With r2SCAN+rVV10, we obtain for Si dangling-bond defect of the Si_2O≡Si type near the interface of Al2O3 on Si(001) (0.6 Å into the Si from interface 2, the lower (001) face of Si against Al2O3, total charge 0, reaction: Si• + HF → Si-F + H) (remark: one path at one site in one model; the released atom ends up bonded, not free; an end point may not be fully relaxed; more than one step, with one saddle converged; not checked against measurements) a reverse barrier of 1.83 eV.
Calculations on the etch step (*Ge)2(*GeH)SiF + HF(g) + H2O(g) → (*Ge)(*GeH)SiF2 + *GeH + H2O(g) (HF breaking the Si-Ge back bond, with H2O as the proton's relay) on H-terminated Si0.5Ge0.5(100)-(2×1) with one H per dimer atom (Si center, neighbors before reaction F (1.61 Å), Ge (2.38 Å), Ge (2.39 Å) and Ge (2.45 Å), scission of the 2.39 Å bond, 1.22 nm² cell) with HSE06-D3(BJ)//r2SCAN+rVV10 with a ωB97M-V cluster correction (remark: r2SCAN+rVV10 missed its lab check on barriers; a higher saddle may lie on the way; one random arrangement of the alloy; the saddle covers only a later part of the step; the saddle covers only part of the step) yield a reverse barrier (from the adsorbed products) of 1.46 eV.
Calculations on the reaction AlMe3 → AlMe2* + Me* (dissociative adsorption) on (0001)-oriented SiO2 in the α-quartz phase with an uncovered, siloxane-bridged surface (1.44 nm² surface cell) with HSE06-D3(BJ)//r2SCAN+rVV10 (remark: r2SCAN+rVV10 missed its lab check on barriers; another bond may react more easily; may be largely strain) yield a reverse barrier of 0.06 eV.
Calculations on the etch step (*Si)3Si• + IF5(g) → (*Si)3SiF + IF4(g) (the dangling bond taking F from IF5) on Si(111), with one H on each top Si atom (1.15 nm² cell) with RPBE//r2SCAN+rVV10 (remark: r2SCAN+rVV10 missed its lab check on barriers; a state is metallic, and so sensitive to the k-mesh; semilocal DFT tends to lower or remove radicals' barriers) yield a reverse barrier (from the adsorbed products) of 2.22 eV and an overall barrier (largest rise from any state to a later one, desorption included) of 0.25 eV.